When barium metatantalate (space group P-31m, trigonal) is calculated with DFT-r2SCAN, the lattice thermal conductivity κ_a at 300 K from r2SCAN BTE calculations is 3.78 W/mK, the BTE-calculated b-direction phonon thermal conductivity κ_ph at 300 K in r2SCAN is 3.78 W/mK, the lattice contribution to the c-axis thermal conductivity at 300 K from Boltzmann transport theory at the r2SCAN level is 1.81 W/mK, the phonon mean free path at 50% cumulative lattice thermal conductivity at 300 K (BTE, r2SCAN) is 12.0 nm, the isotope-pure κ_ph at T = 300 K, averaged over directions (BTE, r2SCAN) is 3.13 W/mK and the τ_4ph⁻¹/τ_tot⁻¹ for heat-carrying modes (r2SCAN-BTE, T = 300 K) is 16.8 %.
When MgHgTe2 (space group R3m, rhombohedral) is calculated with DFT-r2SCAN, the r2SCAN electronic dielectric constant is 8.52.
We ran strained cells' levels (r2SCAN, without spin-orbit coupling) on Zn4Se3S (space group I-42m, tetragonal) (temperature: 300, bands: hse06, carriers: electrons, doping: 19) and found that its electron DP constant is 6.6 eV.
We ran DFT-r2SCAN on Zr3S4 (space group Cmmm) and found that its second-largest principal plasma energy ħω_p as a fraction of the largest is 0.81, its fraction of incident solar radiation absorbed by a flat surface is 37 %, its T_vis (daylight, 10 nm thick film) is 65 %, its negative of the ratio of the real to the imaginary part of the permittivity at 633 nm is 1.44, its 633 nm reflectivity is 69 % and its reflectance difference between polarizations at 633 nm is 5 points.